Simulation summary

When Al-on-Zr substitutional defect near the amorphous ZrO2/amorphous Al2O3 heterointerface (site in the amorphous ZrO2 film, 2.7 Å off interface 1, CN = 8 (O)) is calculated with TASK (remark: one site in one model; a metastable level in HSE06; includes a wider rearrangement of the stack; involves a charge at which the stack's own anions bond to each other; the same calculation in HSE06 missed its lab check), the +1/0 trap level above the valence band edge of amorphous ZrO2 is 0.86 eV.